Computed values

At the r2SCAN-D4//PBE0-D3(BJ) level, gaseous Fe(dmae)2 (dmae: 2-dimethylaminoethoxo) (remark: a ground state's spin is unsure) shows an energy of the triplet relative to the quintet of 4.8 kJ/mol and an energy of the broken-symmetry singlet relative to the quintet of 41.5 kJ/mol.

According to ωB97M-V//PBE0-D3(BJ), gaseous ReCl3 (remark: a ground state's spin is unsure) has an energy of the triplet relative to the quintet of 16.5 kJ/mol and an energy of the broken-symmetry singlet relative to the quintet of 50.6 kJ/mol.